Calculated properties

Compound  Symmetry  Case  Theory  Result
(010)-oriented Al2GaPSb2 surface  Cm  slab thickness = 6.3 Å  GGA-PBEsol  VBM depth below vacuum 5.1 eV
Al8Cu  I4/mmm  -  EAM (force field)  lowest zone-center optical phonon frequency (negative if imaginary) 150.4 1/cm